Q: What does r²SCAN give for Y$_2$AuAl (space group P4/mmm)?
A: The absorption cross section per unit volume of a small sphere in water from 400 to 700 nm is 18 μm²/μm³ and the absorption cross section per unit volume of a small sphere in water from 700 to 1350 nm is 6.8 μm²/μm³.

Task: estimate the r²SCAN result for Zr$_5$Pb$_3$As (space group P6$_3$/mcm).
Answer: absorption cross section per unit volume of a small sphere in water from 400 to 700 nm 13 μm²/μm³ and absorption cross section per unit volume of a small sphere in water from 700 to 1350 nm 4.7 μm²/μm³

Q: What does r²SCAN give for Sc$_5$MgZn$_4$ (space group P4/mmm)?
A: The absorption cross section per unit volume of a small sphere in water from 400 to 700 nm is 21 μm²/μm³ and the absorption cross section per unit volume of a small sphere in water from 700 to 1350 nm is 6.1 μm²/μm³.

Task: estimate the r2SCAN+rVV10 result for AsTeSe$_3$ (space group P2$_1$/m).
Answer: absorption cross section per unit volume of a small sphere in water from 400 to 700 nm 10 μm²/μm³ and absorption cross section per unit volume of a small sphere in water from 700 to 1350 nm 2.8 μm²/μm³

Task: estimate the r²SCAN result for Cs$_2$YHg$_3$F$_{12}$ (space group R-3m).
Answer: absorption cross section per unit volume of a small sphere in water from 400 to 700 nm 3.3 μm²/μm³ and absorption cross section per unit volume of a small sphere in water from 700 to 1350 nm 5.5 μm²/μm³

Task: estimate the r²SCAN result for MgNiRh$_2$C (space group P4/mmm).
Answer: absorption cross section per unit volume of a small sphere in water from 400 to 700 nm 18 μm²/μm³ and absorption cross section per unit volume of a small sphere in water from 700 to 1350 nm 3.5 μm²/μm³

Q: What does r²SCAN give for Sr$_2$Ag$_4$AuZn$_3$ (space group P-4m2)?
A: The absorption cross section per unit volume of a small sphere in water from 400 to 700 nm is 24 μm²/μm³ and the absorption cross section per unit volume of a small sphere in water from 700 to 1350 nm is 3.6 μm²/μm³.

Task: estimate the r2SCAN+rVV10 result for CaInGaBi (space group Pmmm).
Answer: absorption cross section per unit volume of a small sphere in water from 400 to 700 nm 13 μm²/μm³ and absorption cross section per unit volume of a small sphere in water from 700 to 1350 nm 2.7 μm²/μm³

Task: estimate the r²SCAN result for Ba$_2$MgZn (space group P4/mmm).
Answer: absorption cross section per unit volume of a small sphere in water from 400 to 700 nm 32 μm²/μm³ and absorption cross section per unit volume of a small sphere in water from 700 to 1350 nm 9.9 μm²/μm³

Task: estimate the r²SCAN result for UNi$_4$In (space group F-43m).
Answer: absorption cross section per unit volume of a small sphere in water from 400 to 700 nm 12 μm²/μm³ and absorption cross section per unit volume of a small sphere in water from 700 to 1350 nm 4.8 μm²/μm³

Task: estimate the r²SCAN result for Ca$_2$Ag$_{12}$Al$_5$ (space group R-3m).
Answer: absorption cross section per unit volume of a small sphere in water from 400 to 700 nm 21 μm²/μm³ and absorption cross section per unit volume of a small sphere in water from 700 to 1350 nm 2.6 μm²/μm³

Q: What does r²SCAN give for Cr$_2$RhC (space group R3m)?
A: The absorption cross section per unit volume of a small sphere in water from 400 to 700 nm is 11 μm²/μm³ and the absorption cross section per unit volume of a small sphere in water from 700 to 1350 nm is 2.8 μm²/μm³.

Task: estimate the r²SCAN result for Ag$_7$Al$_3$ (space group Pm).
Answer: absorption cross section per unit volume of a small sphere in water from 400 to 700 nm 17 μm²/μm³ and absorption cross section per unit volume of a small sphere in water from 700 to 1350 nm 2.5 μm²/μm³

Q: What does r²SCAN give for Y$_4$IrAu$_3$ (space group P4/mmm)?
A: The absorption cross section per unit volume of a small sphere in water from 400 to 700 nm is 28 μm²/μm³ and the absorption cross section per unit volume of a small sphere in water from 700 to 1350 nm is 7.0 μm²/μm³.

Q: What does r²SCAN give for CaIrInSn (space group Amm2)?
A: The absorption cross section per unit volume of a small sphere in water from 400 to 700 nm is 18 μm²/μm³ and the absorption cross section per unit volume of a small sphere in water from 700 to 1350 nm is 6.8 μm²/μm³.

Q: What does r²SCAN give for Pt$_2$CuGe$_4$ (space group R-3m)?
A: The absorption cross section per unit volume of a small sphere in water from 400 to 700 nm is 15 μm²/μm³ and the absorption cross section per unit volume of a small sphere in water from 700 to 1350 nm is 3.7 μm²/μm³.

Task: estimate the r²SCAN result for BaSr (space group P-6m2).
Answer: absorption cross section per unit volume of a small sphere in water from 400 to 700 nm 49 μm²/μm³ and absorption cross section per unit volume of a small sphere in water from 700 to 1350 nm 9.6 μm²/μm³

Q: What does r2SCAN+rVV10 give for La$_2$RhSe (space group R-3m)?
A: The absorption cross section per unit volume of a small sphere in water from 400 to 700 nm is 12 μm²/μm³ and the absorption cross section per unit volume of a small sphere in water from 700 to 1350 nm is 7.7 μm²/μm³.

Q: What does r2SCAN+rVV10 give for BaLaIr (space group P-3m1)?
A: The absorption cross section per unit volume of a small sphere in water from 400 to 700 nm is 16 μm²/μm³ and the absorption cross section per unit volume of a small sphere in water from 700 to 1350 nm is 13 μm²/μm³.

Q: What does r²SCAN give for Ti$_3$Ni$_2$Pd (space group P4/mmm)?
A: The absorption cross section per unit volume of a small sphere in water from 400 to 700 nm is 14 μm²/μm³ and the absorption cross section per unit volume of a small sphere in water from 700 to 1350 nm is 6.6 μm²/μm³.

Q: What does r²SCAN give for Mg$_4$GaSn (space group C2/m)?
A: The absorption cross section per unit volume of a small sphere in water from 400 to 700 nm is 6.4 μm²/μm³ and the absorption cross section per unit volume of a small sphere in water from 700 to 1350 nm is 2.9 μm²/μm³.

Q: What does r²SCAN give for Ti$_2$Co$_2$Ga (space group P4/mbm)?
A: The absorption cross section per unit volume of a small sphere in water from 400 to 700 nm is 10 μm²/μm³ and the absorption cross section per unit volume of a small sphere in water from 700 to 1350 nm is 4.2 μm²/μm³.

Task: estimate the r²SCAN result for Sr$_3$Zn$_3$Al$_2$ (space group Cmcm).
Answer: absorption cross section per unit volume of a small sphere in water from 400 to 700 nm 21 μm²/μm³ and absorption cross section per unit volume of a small sphere in water from 700 to 1350 nm 5.6 μm²/μm³

Q: What does r²SCAN give for Eu3Ga2P4 (space group C2/c)?
A: The absorption cross section per unit volume of a small sphere in water from 400 to 700 nm is 5.6 μm²/μm³ and the absorption cross section per unit volume of a small sphere in water from 700 to 1350 nm is 4.2 μm²/μm³.

Task: estimate the r²SCAN result for CaScAs (space group I4/mmm).
Answer: absorption cross section per unit volume of a small sphere in water from 400 to 700 nm 8.3 μm²/μm³ and absorption cross section per unit volume of a small sphere in water from 700 to 1350 nm 9.4 μm²/μm³

Q: What does r²SCAN give for CaNbN2 (space group R-3m)?
A: The absorption cross section per unit volume of a small sphere in water from 400 to 700 nm is 15 μm²/μm³ and the absorption cross section per unit volume of a small sphere in water from 700 to 1350 nm is 19 μm²/μm³.

Q: What does r²SCAN give for Sc$_3$IrGa$_5$ (space group P-62m)?
A: The absorption cross section per unit volume of a small sphere in water from 400 to 700 nm is 11 μm²/μm³ and the absorption cross section per unit volume of a small sphere in water from 700 to 1350 nm is 5.6 μm²/μm³.

Task: estimate the r²SCAN result for Mg$_2$Ir$_2$In (space group Immm).
Answer: absorption cross section per unit volume of a small sphere in water from 400 to 700 nm 17 μm²/μm³ and absorption cross section per unit volume of a small sphere in water from 700 to 1350 nm 5.1 μm²/μm³

Q: What does r²SCAN give for Zr4Ta3 (space group I4/mmm)?
A: The absorption cross section per unit volume of a small sphere in water from 400 to 700 nm is 19 μm²/μm³ and the absorption cross section per unit volume of a small sphere in water from 700 to 1350 nm is 3.7 μm²/μm³.

Q: What does r²SCAN give for YNi$_5$Sb$_3$ (space group Cmcm)?
A: The absorption cross section per unit volume of a small sphere in water from 400 to 700 nm is 18 μm²/μm³ and the absorption cross section per unit volume of a small sphere in water from 700 to 1350 nm is 6.6 μm²/μm³.

Q: What does r²SCAN give for Ca5Ir2Bi (space group I4/mcm)?
A: The absorption cross section per unit volume of a small sphere in water from 400 to 700 nm is 16 μm²/μm³ and the absorption cross section per unit volume of a small sphere in water from 700 to 1350 nm is 9.2 μm²/μm³.

Task: estimate the r²SCAN result for Ag$_4$AuZn$_4$ (space group I4/mmm).
Answer: absorption cross section per unit volume of a small sphere in water from 400 to 700 nm 17 μm²/μm³ and absorption cross section per unit volume of a small sphere in water from 700 to 1350 nm 1.5 μm²/μm³